Simulation summary

At the SevenNet-0 (machine-learned potential) level, Cu5Ge [C2/m] shows a bulk modulus B_0 of 127 GPa.

According to PBEsol, HfRhAs [Pnma] has a bulk modulus B_0 of 202 GPa.

At the PBEsol level, CrIrCo2 [Cmcm] shows a bulk modulus B_0 of 295 GPa.

According to MACE-MPA-0 (machine-learned potential), Cu4ZrS4 [I-42m] has a bulk modulus B_0 of 69 GPa.

According to HSE06, BaSr2Cu3As3 [R32] has a bulk modulus B_0 of 57 GPa.

According to EAM (force field), Fe3Pt2Ni [P4/mmm] has a bulk modulus B_0 of 154 GPa.

At the MACE-MPA-0 (machine-learned potential) level, TiCoRhAl [I-4m2] shows a bulk modulus B_0 of 193 GPa.

According to PBEsol, GaAl4PAs4 [Cm] has a bulk modulus B_0 of 74 GPa.